Computed values

Task: estimate the r2SCAN result for the (110) surface of YTh3N (Pm-3m).
Answer: work function Φ 3.0 eV

Q: What does an optimally tuned hybrid (PBE-based) give for GaGeO3 (P-31m, #162)?
A: The tuned short-range Hartree–Fock exchange fraction is 27.2 % and the ⟨r²⟩ − ⟨r⟩² of the Wannier function used for tuning is 0.87 Å².

Q: What does r2SCAN give for HfNbB2 (Amm2)?
A: The volumetric mass density is 10.03 g/cm^3, the decomposition energy (negative if stable) is 6 meV atom⁻¹, the cohesive energy is 7.13 eV/atom and the DOS(EF) is 0.33 per eV per atom.

Q: What does r²SCAN+rVV10 give for GdHI2 (P63/mmc, #194)?
A: The bulk elastic modulus is 26 GPa.

Task: estimate the HSE06 result for Ag2GeO3 (P212121) (remark: the crystal is unstable).
Answer: energy cost of O2 loss 0.45 eV per molecule

Task: estimate the r2SCAN result for Cu6AuGe (P-6m2, #187).
Answer: cell volume per atom 13 A^3/atom

Task: estimate the HSE06 result for InGa3Se4 (P63mc).
Answer: computed smallest direct gap 1.68 eV and computed band gap with SOC 1.65 eV

Task: estimate the r²SCAN+U result for Ni8Rh15ZrO32 (P1).
Answer: heat of formation -1.1 eV/atom

Task: estimate the r²SCAN+rVV10 result for Ag2HgGeTe2S2 (001) (Fmm2, #42).
Answer: surface energy per unit area 0.4 J m⁻²

Task: estimate the r2SCAN result for Y10Pb4C3 (I4/mmm).
Answer: cell volume per atom 25 A^3/atom

Q: What does r2SCAN give for magnetoplumbite-type strontium dodecaaluminate?
A: The net magnetic moment μ is 0.0 μB per atom.

Experimentally, Li2O2 (P63/mmc) has a formation enthalpy of -151.8 kcal/mol (298 K).
Task: estimate the r2SCAN result for hexagonal dilithium peroxide.
Answer: heat of formation -1.5 eV/atom